Simulation summary

aqueous oxidation of the Si-B bond of Si(OH)3-BH3⁻ (a cluster model of boron-doped silicon) by HO2⁻, 3 further explicit waters, etchant at 1 mol/L, one-step oxidation by LC-ωPBE-D3(BJ)/SMD//B3LYP-D4 (remark: this method missed its lab check; the change with temperature is unreliable; continuum solvation is poor at so high a charge) -> log₁₀(k_TST/s⁻¹) per bond (80 °C, [etchant] = 1 M) -4.5
Si3N4 on the polar faces of GaN, N atom (bonded to 3 Si at 1.71 to 1.83 Å; 4.8 Å from the defect's centre; 5.3 Å into the amorphous Si3N4 from the interface at the N face (000-1) of GaN) at an N vacancy (charge -1; 5.1 Å into the amorphous Si3N4 from the interface at the Ga face (0001) of GaN) in a stack by hybrid DFT (HSE06) (remark: one small model of the interface; includes a wider rearrangement of the stack; atoms move off their sites; a lower structure may be missing) -> IAO-derived net atomic charge q(N) in the ground state -1.12 e